V3Ga2N (P4132): theory against experiment

Density
- calculated, GGA-PBEsol: 7.313 g/cm³
- calculated, r²SCAN: 7.22 g/cm³
- calculated, r2SCAN+rVV10: 7.27 g/cm³
- experiment: 7.01 g/cm³ (cubic, calculated from lattice parameter)

Lattice constant a
- calculated, r²SCAN: 6.557 Å
- calculated, GGA-PBEsol: 6.528 Å
- experiment: 6.62 Å (cubic)